DFT results

Q: What does r2SCAN give for B substituting for Si at the metastable form of the coincidence interface of Si-terminated NiSi2(111) with O-terminated α-quartz SiO2(0001) (substituting for Si on the interface plane, one solute atom per 0.88 nm², matched at 7:4 surface cells, rotated by 19.1°, SiO2 strained by 2.4% and 2.4%) (remark: not checked against measurements; an idealized interface, with no sites tried inside the SiO2; the partner has distorted; the clean interface may be only metastable)?
A: The bulk-to-segregation-site energy difference for the solute, substitutional in bulk NiSi2 as reference (negative = exothermic segregation) is -0.49 eV.

Task: estimate the r2SCAN result for Mn_Ni at the Σ3 (111)[1-10] STGB in fluorite-structured NiSi2 (one impurity atom per 0.88 nm²) (remark: not checked against measurements).
Answer: segregation energy at the most stable site, relative to a substitutional site in bulk NiSi2 (negative = favorable segregation) 1.52 eV

Q: What does r2SCAN give for Cl in place of Si at the coincidence phase boundary where Si-terminated NiSi2(111) meets Si-terminated 3C-SiC(111) (substitution at the most open Si site, coverage one solute per 1.13 nm², 9 and 13 surface cells matched, relative rotation 13.9°, SiC strained 2.9% and 2.9%) (remark: not checked against measurements; an idealized interface, with no sites tried inside the SiC)?
A: The bulk-to-segregation-site energy difference for the solute, substitutional in bulk NiSi2 as reference (negative = exothermic segregation) is -1.78 eV.

Q: What does r2SCAN give for substitutional As on the Si site at the Si-terminated NiSi2(111)/Ta-terminated WC-type TaN(0001) coincidence interface (one impurity atom per 0.88 nm², near-coincidence match of 7:12 surface cells, in-plane rotation 10.9°, misfit accommodated by straining TaN -1% and -1%) (remark: not checked against measurements; an idealized interface, with no sites tried inside the TaN)?
A: The segregation energy at the most stable site, relative to a substitutional site in bulk NiSi2 (negative = favorable segregation) is -0.45 eV.